Simulation summary

LaHfCu2 in P4/mmm, on the lattice of LaHfRh2; DFT-r2SCAN; resistivity times mean free path, ρλ (in the basal plane) 8.620 10⁻¹⁶ Ω m²; resistivity times mean free path, ρλ (along c) 12.92 10⁻¹⁶ Ω m²
Ca4GaP in P4/mmm; DFT-PBEsol; resistivity times mean free path, ρλ (in the basal plane) 38.03 10⁻¹⁶ Ω m²; resistivity times mean free path, ρλ (along c) 71.52 10⁻¹⁶ Ω m²; Poisson's ratio (Hill average) 0.274; longitudinal speed of sound in a polycrystal 5.010 km/s; transverse speed of sound in a polycrystal 2.797 km/s; elastic Debye temperature 302.3 K
LaAg2Al3 in P6/mmm; DFT-PBEsol; resistivity times mean free path, ρλ (in the basal plane) 16.44 10⁻¹⁶ Ω m²; resistivity times mean free path, ρλ (along c) 21.85 10⁻¹⁶ Ω m²; Poisson's ratio (Hill average) 0.265; longitudinal speed of sound in a polycrystal 5.073 km/s; transverse speed of sound in a polycrystal 2.867 km/s; elastic Debye temperature 353.2 K
MoIr2Cu in P4/mmm; DFT-r2SCAN; resistivity times mean free path, ρλ (in the basal plane) 5.122 10⁻¹⁶ Ω m²; resistivity times mean free path, ρλ (along c) 7.340 10⁻¹⁶ Ω m²
BaGaSi in P-6m2; SG4; resistivity times mean free path, ρλ (in the basal plane) 16.13 10⁻¹⁶ Ω m²; resistivity times mean free path, ρλ (along c) 44.45 10⁻¹⁶ Ω m²
Sc2RuIn in P4/mmm; DFT-PBEsol; resistivity times mean free path, ρλ (in the basal plane) 21.35 10⁻¹⁶ Ω m²; resistivity times mean free path, ρλ (along c) 11.60 10⁻¹⁶ Ω m²
ScZr2Al in I-4m2; optPBE-vdW; resistivity times mean free path, ρλ (in the basal plane) 24.36 10⁻¹⁶ Ω m²; resistivity times mean free path, ρλ (along c) 21.14 10⁻¹⁶ Ω m²
MoTa2W3 in P4/mmm; DFT-PBEsol; resistivity times mean free path, ρλ (in the basal plane) 8.520 10⁻¹⁶ Ω m²; resistivity times mean free path, ρλ (along c) 9.496 10⁻¹⁶ Ω m²; Poisson's ratio (Hill average) 0.310; longitudinal speed of sound in a polycrystal 5.047 km/s; transverse speed of sound in a polycrystal 2.647 km/s; elastic Debye temperature 348.5 K
Y4AgIn in P4/mmm; DFT-PBEsol; resistivity times mean free path, ρλ (in the basal plane) 15.88 10⁻¹⁶ Ω m²; resistivity times mean free path, ρλ (along c) 64.80 10⁻¹⁶ Ω m²; Poisson's ratio (Hill average) 0.279; longitudinal speed of sound in a polycrystal 3.977 km/s; transverse speed of sound in a polycrystal 2.201 km/s; elastic Debye temperature 243.7 K
WRu2Ir in P4/mmm; BEEF-vdW; resistivity times mean free path, ρλ (in the basal plane) 7.513 10⁻¹⁶ Ω m²; resistivity times mean free path, ρλ (along c) 7.918 10⁻¹⁶ Ω m²
W in Im-3m, uniaxial [111] strain of +0.5%; r2SCAN+rVV10; resistivity times mean free path, ρλ (in the basal plane) 8.659 10⁻¹⁶ Ω m²; resistivity times mean free path, ρλ (along c) 8.700 10⁻¹⁶ Ω m²; energy relative to the unstrained cell 0.335 meV/atom; uniaxial stress, positive in tension 1.540 GPa
TiVN in P3m1; SOGGA; resistivity times mean free path, ρλ (in the basal plane) 29.66 10⁻¹⁶ Ω m²; resistivity times mean free path, ρλ (along c) 22.76 10⁻¹⁶ Ω m²
MoAs in P-6m2, -3% uniaxial strain along [0001]; DFT-PBEsol; resistivity times mean free path, ρλ (in the basal plane) 13.26 10⁻¹⁶ Ω m²; resistivity times mean free path, ρλ (along c) 9.756 10⁻¹⁶ Ω m²; energy relative to the unstrained cell 14.08 meV/atom; uniaxial stress, positive in tension -9.511 GPa
Hf2TaIr in P4/mmm, keeping the Hf2TaNi lattice; DFT-PBEsol; resistivity times mean free path, ρλ (in the basal plane) 7.033 10⁻¹⁶ Ω m²; resistivity times mean free path, ρλ (along c) 18.79 10⁻¹⁶ Ω m²
ZrTaAg in P4/nmm; DFT-PBEsol; resistivity times mean free path, ρλ (in the basal plane) 8.275 10⁻¹⁶ Ω m²; resistivity times mean free path, ρλ (along c) 14.85 10⁻¹⁶ Ω m²; Poisson's ratio (Hill average) 0.337; longitudinal speed of sound in a polycrystal 4.355 km/s; transverse speed of sound in a polycrystal 2.161 km/s; elastic Debye temperature 272.3 K
RuRh2Pt in I-4m2; DFT-r2SCAN; resistivity times mean free path, ρλ (in the basal plane) 4.307 10⁻¹⁶ Ω m²; resistivity times mean free path, ρλ (along c) 5.414 10⁻¹⁶ Ω m²
PtAu2In in P4/mmm; DFT-r2SCAN; resistivity times mean free path, ρλ (in the basal plane) 9.213 10⁻¹⁶ Ω m²; resistivity times mean free path, ρλ (along c) 10.15 10⁻¹⁶ Ω m²
La2Cu2GeSn in P-6m2; DFT-PBEsol; resistivity times mean free path, ρλ (in the basal plane) 34.53 10⁻¹⁶ Ω m²; resistivity times mean free path, ρλ (along c) 98.92 10⁻¹⁶ Ω m²; Poisson's ratio (Hill average) 0.265; longitudinal speed of sound in a polycrystal 4.344 km/s; transverse speed of sound in a polycrystal 2.456 km/s; elastic Debye temperature 287.2 K
Zr2MoRh in P4/mmm, on the lattice of Zr2MoAg; DFT-r2SCAN; resistivity times mean free path, ρλ (in the basal plane) 11.87 10⁻¹⁶ Ω m²; resistivity times mean free path, ρλ (along c) 14.02 10⁻¹⁶ Ω m²
MoNiSn in P63/mmc, keeping the NbNiSn lattice; DFT-PBEsol; resistivity times mean free path, ρλ (in the basal plane) 11.42 10⁻¹⁶ Ω m²; resistivity times mean free path, ρλ (along c) 8.955 10⁻¹⁶ Ω m²
Mo in Im-3m, uniaxial [001] strain of +3%; LAK; resistivity times mean free path, ρλ (in the basal plane) 7.062 10⁻¹⁶ Ω m²; resistivity times mean free path, ρλ (along c) 7.090 10⁻¹⁶ Ω m²; energy relative to the unstrained cell 17.04 meV/atom; uniaxial stress, positive in tension 10.40 GPa
TaRh in P4/mmm; DFT-r2SCAN; resistivity times mean free path, ρλ (in the basal plane) 6.373 10⁻¹⁶ Ω m²; resistivity times mean free path, ρλ (along c) 6.246 10⁻¹⁶ Ω m²
BaCuInSn in R3m; DFT-r2SCAN; resistivity times mean free path, ρλ (in the basal plane) 23.38 10⁻¹⁶ Ω m²; resistivity times mean free path, ρλ (along c) 67.48 10⁻¹⁶ Ω m²
VGe2 in I4/mmm; DFT-PBEsol; resistivity times mean free path, ρλ (in the basal plane) 11.66 10⁻¹⁶ Ω m²; resistivity times mean free path, ρλ (along c) 16.16 10⁻¹⁶ Ω m²